First-principles data

Within DFT-r2SCAN, Ba2PdIr3O12 [R-3m] is found to have an average Bader charge of Ba of 1.71 e, an average Bader charge of Pd of 1.48 e, an average Bader charge of Ir of 2.18 e and an average Bader charge of O of -0.95 e.
Within DFT-r2SCAN, YbPdF6 [R-3] is found to have an average Bader charge of Yb of 2.33 e, an average Bader charge of Pd of 1.70 e and an average Bader charge of F of -0.67 e.
C18H9Cl3N6O3 [P-1] was studied in r2SCAN+rVV10, where its average Bader charge of C equals 0.61 e, its average Bader charge of H equals 0.11 e, its average Bader charge of O equals -1.19 e, its average Bader charge of N equals -1.28 e and its average Bader charge of Cl equals -0.23 e.
CaNi6Al12 [R-3m] was studied in DFT-r2SCAN, where its average Bader charge of Ca equals 1.39 e, its average Bader charge of Ni equals -3.04 e and its average Bader charge of Al equals 1.40 e.
Within r2SCAN+rVV10, Cs4As3 [Cmcm] is found to have an average Bader charge of Cs of 0.69 e and an average Bader charge of As of -0.92 e.
Within DFT-r2SCAN, PtAgAu3 [C2/c] is found to have an average Bader charge of Pt of -0.17 e, an average Bader charge of Ag of 0.32 e and an average Bader charge of Au of -0.05 e.
LaB [Cmcm] was studied in r2SCAN+rVV10, where its average Bader charge of La equals 0.88 e and its average Bader charge of B equals -0.88 e.
Within r2SCAN+U, Mn8O13F3 [P1] is found to have an average Bader charge of Mn of 1.99 e, an average Bader charge of O of -1.06 e and an average Bader charge of F of -0.74 e.